compound, theory, remark, n-type barrier height [eV], p-type barrier height [eV]
cubic lanthanum (100) on mullite-type Bi2Al4O9 (010), r2SCAN+rVV10 with HSE06 band edges, this method failed a lab check: a barrier's change between two metals on one substrate, -0.09, 3.95
Cu3Au-type HfIr3 (110) on defect chalcopyrite zinc indium selenide (100), r2SCAN+rVV10 with HSE06 band edges, this method failed a lab check: a barrier's change between two metals on one substrate, 0.13, 1.68
europium disilicide in contact with β-Ga2O3 (100), r2SCAN with HSE06 band edges, this method failed its lab check, 0.08, 4.11
ZrGa in contact with AlGaAs2 (001), r2SCAN with HSE06 band edges, this method failed its lab check, 0.48, 1.26
VGe2 on InAlP2(110), r2SCAN with HSE06 band edges, this method failed its lab check, 1.09, 1.14
titanium carbide in contact with 4H-SiC (000-1), r2SCAN with HSE06 band edges, this method failed its lab check, 0.32, 2.82
zirconium disilicide in contact with CdZnTe2 (110), r2SCAN with HSE06 band edges, this method failed a lab check: a barrier's change between two contacts on one III–V crystal; this method failed a lab check: a barrier's change between two nitrides or other such compounds on Si or Ge, 0.60, 0.88
palladium disulfide monolayer in contact with titanium carbide (100), r2SCAN+rVV10 with HSE06 band edges, "this method failed a lab check: a barrier's change between two contacts, against spectra", 0.568, 1.669
TiCr2 in contact with gallium arsenide (100), r2SCAN with HSE06 band edges, this method failed its lab check, 0.60, 0.63
cubic FeNi3 (110) on B1 magnesium oxide (100), r2SCAN+rVV10 with HSE06 band edges, this method failed a lab check: a barrier's change between two metals on one substrate, 3.28, 3.41
tetragonal tantalum phosphide (101) on monoclinic lutetium niobate (110), r2SCAN+rVV10 with HSE06 band edges, this method failed a lab check: a barrier's change between two metals on one substrate, 1.49, 3.71
L12 PaIr3 (100) on monoclinic alumina (100), r2SCAN+rVV10 with HSE06 band edges, this method failed a lab check: a barrier's change between two metals on one substrate, 2.49, 4.14
cubic zirconium nitride (100) on tetragonal iron(II) fluoride (001), r2SCAN+rVV10 with HSE06 band edges, this method failed a lab check: a barrier's change between two metals on one substrate, 1.95, 1.76
tetragonal niobium phosphide (001) on trigonal neodymium oxyselenide (0001), r2SCAN+rVV10 with HSE06 band edges, this method failed a lab check: a barrier's change between two metals on one substrate; 4f levels left out, 0.86, 2.12
hexagonal niobium nitride (10-10) on cubic ErNiSb (110), r2SCAN+rVV10 with HSE06 band edges, this method failed a lab check: a barrier's change between two metals on one substrate; 4f levels left out, 0.21, 0.19
YPb3 in contact with diamond (110), r2SCAN with HSE06 band edges, this method failed its lab check, 4.07, 1.22